Simulation summary

| crystal | space group | case | functional | surface energy γ [J/m²] |
|---|---|---|---|---|
| NiPtSi2(010) slab | Pmn2_1, #31 | film thickness 10.8 Å | PET-OMat-S (machine-learned potential) | 1.59 |
| HgCd3Te4(010) slab | Cm, #8 | film thickness 9.2 Å | DFT-PBEsol | 0.20 |